Simulation summary

Q: What does r2SCAN with HSE06 band edges give for NbCr2 on Ga2AsSb(001) (remark: this method failed its lab check)?
A: The Φ_Bn is 0.20 eV and the Φ_Bp is 0.21 eV.

Q: What does r2SCAN+rVV10 with HSE06 band edges give for a ZrB12(100) [Fm-3m]/TiO2(112) [I41/amd] Schottky contact (remark: this method failed a lab check: a barrier's change between two metals on one substrate)?
A: The Φ_Bn is 0.16 eV and the Φ_Bp is 3.43 eV.

Q: What does r2SCAN+rVV10 give for a Pd2Si(10-10) [P-62m]/ZrO2(111) [Fm-3m] stack?
A: The closest atomic contact across the interface is 1.76 Å and the interface dipole (ID) is 0.95 eV.

Q: What does r2SCAN+rVV10 with HSE06 band edges give for a CoSi(110) [P213]/Ba2ZnN2(110) [I4/mmm] Schottky contact (remark: this method failed a lab check: a barrier's change between two metals on one substrate)?
A: The Φ_Bn is -0.05 eV and the Φ_Bp is 1.23 eV.

Q: What does r2SCAN+rVV10 give for a Nb(110) [Im-3m]/Sb2Te3(0001) [R-3m] stack?
A: The closest atomic contact across the interface is 2.74 Å and the interface dipole (ID) is 0.12 eV.

Q: What does r²SCAN give for amorphous SiO2/largely crystalline HfO2 with an oxide layer of 75% Dy and 25% B (remark: a learned potential made the glass)?
A: The gate threshold voltage shift is -0.259 V, the added thickness is 2.446 Å and the per-cation energy referenced to the corresponding crystalline oxide is -0.089 eV.

Task: estimate the r2SCAN with HSE06 band edges result for PtV on top of ZrO2 (remark: a learned potential made the glass; doubtful).
Answer: Φ_Bp 3.606 eV

Q: What does r2SCAN+rVV10 give for Tl(0001)/olivine-structured Mg2SiO4(100)?
A: The equilibrium interface separation d_eq is 2.40 Å.

Q: What does a dielectric-dependent hybrid+SOC give for the β-(In0.125Ga0.875)2O3–β-Al0.5In0.5GaO3 heterointerface, (010) orientation, at the in-plane lattice constant of β-Ga2O3?
A: The conduction band lineup (β-Al0.5In0.5GaO3 measured from β-(In0.125Ga0.875)2O3) is 0.102 eV, the calculated bandgap of β-(In0.125Ga0.875)2O3 is 4.846 eV and the calculated bandgap of β-Al0.5In0.5GaO3 is 4.691 eV.

Task: estimate the r2SCAN+rVV10 with HSE06 band edges result for Cu3Au(111)/GeO2(110) (rutile type).
Answer: Φ_Bn 0.48 eV

Task: estimate the r2SCAN+rVV10 result for a BaAl2O4(0001) [P6322]/WSe2(0001) [P63/mmc] stack.
Answer: work of separation per unit area 0.43 J/m^2, closest atomic contact across the interface 2.93 Å and interface dipole (ID) 0.45 eV

Q: What does r2SCAN+rVV10 give for Cu(001)/matlockite-structured BiOCl(001)?
A: The equilibrium interface separation d_eq is 2.45 Å.

Q: What does r2SCAN+rVV10 give for CdZnTe2(001) [P-4m2] [zincblende (100)] deposited on HgCdTe2(001) [P-4m2] [zincblende (100)], coincidence cell 2 (remark: not checked against measurements)?
A: The valence band lineup (CdZnTe2 measured from HgCdTe2) is -0.10 eV and the conduction band lineup (CdZnTe2 measured from HgCdTe2) is 0.96 eV.

Task: estimate the r2SCAN+rVV10 with HSE06 band edges result for ML SnS2 contacted by CoSi2(111) (remark: this method failed a lab check: a barrier's change between two contacts, against spectra).
Answer: Φ_Bn 0.014 eV and Φ_Bp 2.45 eV

Q: What does r2SCAN+rVV10 with HSE06 band edges give for Cmc21 Rb2Se3(110) on R-3m YOF(0001)?
A: The valence band lineup (Rb2Se3 measured from YOF) is 2.91 eV and the conduction band lineup (Rb2Se3 measured from YOF) is -2.20 eV.

Task: estimate the r2SCAN+rVV10 result for 2L-TiTe3 (remark: this method failed a lab check: work of separation).
Answer: separation energy per unit area 0.406 J/m^2

Task: estimate the r2SCAN+rVV10 result for the GaSe/Mo0.25W0.75S2 vdW heterojunction.
Answer: interlayer binding energy 14.85 meV Å⁻², interface spacing 3.486 Å and interfacial dipole shift -0.034 eV

Q: What does r2SCAN with HSE06 band edges give for crystalline WN on top of Al2O3, interfacial oxygen 2 nm⁻² (remark: a learned potential made the glass; doubtful)?
A: The Φ_Bp is 3.74 eV.

Task: estimate the r2SCAN+rVV10 with HSE06 band edges result for a NbB(010) [Cmcm]/YScO3(001) [Pnma] Schottky contact (remark: this method failed a lab check: a barrier's change between two metals on one substrate).
Answer: Φ_Bn 2.12 eV and Φ_Bp 4.18 eV

Q: What does r²SCAN give for Ir3La on amorphous Al2O3 (remark: a learned potential made the glass; this method failed a lab check: effective work function on HfO₂)?
A: The WF_eff is 3.824 eV.

Q: What does r²SCAN give for Cu3Ru on amorphous SiO2 (remark: a learned potential made the glass)?
A: The WF_eff is 4.113 eV, the electrode work function (WF) after interface cleavage is 4.298 eV and the rigid work of separation is 0.622 J/m^2.

Task: estimate the r2SCAN+rVV10 result for AlAs(110) [F-43m] deposited on Ge(110) [Fd-3m], coincidence cell 2 (remark: this method missed its lab check).
Answer: valence band lineup (AlAs measured from Ge) -1.12 eV and conduction band lineup (AlAs measured from Ge) 0.19 eV
In experiments on the interface of Ge with AlAs, the valence band offset is 0.95 eV (in size, photoemission) and the conduction band offset is 0.55 eV (AlAs's edge is the higher, 300 K).

Q: What does r2SCAN+rVV10 give for a Lu2WO6(001) [P2/c]/SrZrO3(110) [Pm-3m] stack?
A: The work of separation per unit area is 2.15 J/m^2, the closest atomic contact across the interface is 1.87 Å and the interface dipole (ID) is 0.30 eV.

Task: estimate the r2SCAN+rVV10 result for Sc(0001)/BN(0001) (layered boron nitride type).
Answer: equilibrium interface separation d_eq 1.77 Å